Simulation summary

clean (110) surface of molybdenum, reaction C6H17N2Si* + H2 → SiMe2(NMe2)2 + H* at a full inhibitor layer of bis(dimethylamino)dimethylsilane (bound by SiMe2(NMe2)2 → SiC6H17N2* + ½ H2; 2.0 per nm²), 1.54 nm² periodic slab, gas held at 10 Pa by transition-state theory on r²SCAN+rVV10 (remark: this method missed its lab check on layers' densities and losses; a barrierless path may exist; a higher saddle may lie on the way; the loss may only thin the layer) → base-10 logarithm of the per-site net rate in s⁻¹ at 150 °C, assuming no competing reactions -1.4, base-10 logarithm of the per-site net rate in s⁻¹ at 250 °C, assuming no competing reactions 1.5, base-10 logarithm of the per-site net rate in s⁻¹ at 350 °C, assuming no competing reactions 2.9, base-10 logarithm of the per-site net rate in s⁻¹ at 450 °C, assuming no competing reactions 3.0